monoclinic Pd8Zn2Sb [No. 12] / r2SCAN / mean atomic volume 15.2 Å³ per atom
tetragonal ScNiNSe [No. 123] / r2SCAN / mean atomic volume 14.3 Å³ per atom
monoclinic TlInSe [No. 12] / r2SCAN / E_f -0.42 eV per atom
orthorhombic GePb5C5Sn [No. 25] / TM / optical reflectivity at a wavelength of 589 nm 39.16 % / absorption index k at 589 nm 1.657 / real refractive index (193 nm) 1.441 / absorption index k at 193 nm 2.233